Compound, Space group, System, Method, Dilatation ΔV/V [%]
L10 NiFe, P4/mmm, at 10 gigapascals, PBEsol, -4.215
hexagonal Br1 Li1 N1 V1, P-6m2, at 2 gigapascals, PBE+D3(BJ), -2.819
rhombohedral Ba2 La1 O6 Ta1, R-3, at 8 gigapascals, PBE, -5.682
tetragonal Se5 Ta1 V1, I4mm, at 4 gigapascals, PBEsol, -9.230
Zr2N2S, P63/mmc, at 1.5 GPa, PBEsol, -0.852
tetragonal Ge1 Hf1 O8 Ti2, P422, at 20 gigapascals, PBE, -7.943
PbVN2, R-3m, at 8 GPa, PBEsol, -4.980
tetragonal Ge2 Sr1 Zn2, I4/mmm, at 1.5 gigapascals, r²SCAN, -2.176